With r²SCAN, we obtain for Sr2TiSnO6 (P2_1/c) a volumetric mass density of 5.78 g/cm3 and a cohesive energy of the solid of 5.82 eV per atom.
With r²SCAN, we obtain for Cs3Nb(O2)4 (I-42m) a magnetic moment per atom of 0.0 μB/atom.
With Boltzmann equation in PET-MAD, on a structure that the potential relaxed and DFT didn't, we obtain for Ba3LaCu8P15 (C2/c) (temperature: 300) a relative weight of the Wigner coherence term in κ_lat at room temperature (BTE with an ML interatomic potential) of 12 %, a MLIP-BTE ratio of four-phonon to total scattering for heat-conducting modes at room temperature of 10 % and a Λ at κ_cum/κ_L = 0.5 (MLP-based phonon BTE, 300 K) of 55.3 nm.
With r²SCAN, we obtain for Li2MgSiS4 (Pnma) a TD-DFT reflectivity R at λ = 58.4 nm of 6.7 %, a TD-DFT reflectivity R at λ = 30.4 nm of 0.14 %, a TDDFT absorption depth at 58.4 nm of 25.5 nm, a TDDFT absorption depth at 30.4 nm of 484.4 nm and an attenuation length at λ = 30.4 nm normalized to its value at λ = 58.4 nm of 19.0.
With r²SCAN+rVV10, we obtain for Ba2YTaO6 (Fm-3m) a min ω_opt(Γ) of -78 cm-1 and a top of the phonon spectrum at Γ with the LO–TO correction applied of 835 cm-1.
Calculations on CuTeSeCl (P21/c) with r²SCAN+rVV10 yield an effective hole mass m_h* along the direction of largest mass of 5.63 m_e, a separation ΔE between the top valence band and the next lower band at the hole band edge of 0.10 eV, a closest approach in energy of the next band to the lowest conduction band in the vicinity of the CBM of 0.00 eV, a minimum splitting between the top two valence bands near the VBM of 0.00 eV and a mean conduction-band effective mass parallel to the layers of 1.23 m_e.
Calculations on Ba(BH4)Br (R3m) with r²SCAN yield a magnetic moment per atom of 0.0 μB/atom.
With r²SCAN+rVV10, we obtain for LiCl3 (C2/m) a volumetric mass density of 2.19 g/cm3 and a cohesive energy of the solid of 2.49 eV per atom.
Calculations on ZrTiTe2 (P-6m2) (element: Te) with PBEsol, harmonic yield a lowest Γ-point optical phonon frequency (PBEsol, negative if imaginary) of 122 cm-1, a highest zone-centre vibrational frequency in PBEsol neglecting LO–TO splitting of 250 cm-1, a minimum phonon wavenumber over wave vectors that double the unit cell (DFT-PBEsol, negative when imaginary) of 77 cm-1, a PBEsol minimum phonon frequency ω_min (negative if imaginary, otherwise set to 0) of 0 cm-1, a highest phonon frequency calculated with PBEsol of 270 cm-1 and a ⟨ω_ph⟩ from PBEsol of 170 cm-1.
Calculations on Ag4Br5Cl (Cm) with r²SCAN+rVV10 yield a magnetic moment per atom of 0.0 μB/atom.
With r²SCAN, we obtain for AcRu2As2 (I4/mmm) a volumetric mass density of 9.52 g/cm3, an E_hull (compound itself excluded from the hull) of 12 meV/atom, a cohesive energy of the solid of 5.21 eV per atom and a density of states at the Fermi level of 0.61 per eV per atom.
With r²SCAN, we obtain for BaSn (Cmcm) an intrinsic (phonon-limited) resistivity along the easy transport direction at room temperature of 38.81 μΩ·cm, a ratio of the largest to the smallest principal resistivity of 7.85, an electrical resistivity due to phonon scattering at 77 K, calculated with Ziman's formula and the r2SCAN functional of 14.46 μΩ·cm, a temperature coefficient of the phonon-limited resistivity at room temperature in r2SCAN of 0.34 % per K, a Drude mean free time of electrons at room temperature from the r2SCAN functional of 26.8 fs and a Drude plasma frequency calculated with r2SCAN of 1.64 eV.
Calculations on La3ZnCl3 (Pm-3m) with r²SCAN+rVV10 yield a cell volume per atom of 30 Å3/atom.
With r²SCAN+rVV10, we obtain for MoTe4Br (P-1) a min ω_opt(Γ) of 27 cm-1, a top of the phonon spectrum at Γ with the LO–TO correction applied of 280 cm-1 and an average frequency of the IR-active modes of 72 cm-1.
With r²SCAN+rVV10, we obtain for Sr4SiAs4 (I-42m) (no spin) a volumetric mass density of 4.39 g/cm3 and a cohesive energy of the solid of 3.95 eV per atom.
With r²SCAN, we obtain for Na2ZnTiO4 (P2/c) an ε(0) of 35.
Calculations on CsRbSeO4 (C2/m) with r²SCAN yield a cell volume per atom of 21 Å3/atom.
Calculations on Ru3Be (P4/nmm) with r²SCAN yield a cell volume per atom of 12 Å3/atom.
Calculations on LiNd3SiSe4S3 (P6_3) with r²SCAN+rVV10 yield a cell volume per atom of 23 Å3/atom.
With DD-r²SCANH with spin-orbit coupling, we obtain for CsHI2Cl2 (C2/m) a smallest vertical gap relative to the band gap E_g, both from DD-r2SCANH of 0.22 eV.
With r²SCAN+rVV10, we obtain for BaCuP (P-6m2) a volumetric mass density of 5.61 g/cm3, an E_hull (compound itself excluded from the hull) of -57 meV/atom and a cohesive energy of the solid of 4.20 eV per atom.
Calculations on brucite Mg(OH)2 (P-3m1) with HSE06+D3 yield a calculated bandgap energy of 6.6 eV.
With HSE, we obtain for SrPb(CO3)2 (R3m) a calculated direct gap E_g^dir of 4.94 eV and a calculated band-gap energy (incl. SOC) of 4.43 eV.
Calculations on HgGaF4 (P-1) with HSE yield a cell volume per atom of 17 Å3/atom.